| compound | symmetry | case | theory | result |
|---|---|---|---|---|
| In6PAs5 | Pm | - | DFT (r2SCAN) | computed Eg (direct) 0.213 eV |
| TiCrCN | No. 8 | under uniaxial strain of +3.6% in the [010] direction | LAK | computed band gap 0.00 eV |
| Al₃Ga₂BN₆ | No. 156 | - | optB88-vdW | computed band gap 2.89 eV |
| GaAg₂Tb | No. 225 | under uniaxial strain of -1.6% in the [001] direction | DFT (PBEsol) | cell volume per atom 19.1 Å³/atom |
| half-Heusler lithium zinc phosphide | - | under uniaxial strain of -0.5% in the [001] direction | DFT (PBEsol) | strain energy per atom 0.250 meV/atom |
| Mg3ZnSe4 | C2/m | - | DFT (PBEsol) | frequency of the lowest Γ-point optical mode (negative values denote imaginary frequencies) 69.81 cm-1 |
| Bi₂Te₂S | - | freestanding sheet, in-plane εxx = εyy = +1% | PBE0@PBE | computed Eg (direct) 2.290 eV |
| WTiO₅ | No. 38 | under uniaxial strain of +1.6% in the [010] direction | BLYP | cell volume per atom 13.7 Å³/atom |
| NiPdSi₄ | No. 166 | - | DFT (PBE) | DOS near EF (about ±0.4 eV) 0.295 states/eV per atom |
| NiOs₃Sb₃As₅ | No. 6 | (001) plane strained biaxially by -1% | DFT (PBE) | a-axis lattice constant 5.563 Å; b 3.139 Å; unit cell dimension c 12.87 Å; calculated density 10.11 g/cm3; average nearest-neighbor distance ⟨dNN⟩ 2.505 Å; shortest As nearest-neighbour distance 2.422 Å |
| SnGeSeTe | - | sheet, -1.6% uniaxial strain along a shortest lattice vector | rev-vdW-DF2 | a-axis lattice constant 4.146 Å; b 4.639 Å; average nearest-neighbor distance ⟨dNN⟩ 2.728 Å; out-of-plane distance between the outermost atoms 8.751 Å; shortest Sn nearest-neighbour distance 2.746 Å; longest Sn bond length in the first coordination shell 3.294 Å |
| rutile tantalum(IV) oxide | - | - | DFT-LDA | DOS near EF (about ±0.2 eV) 0.378 states/eV per atom |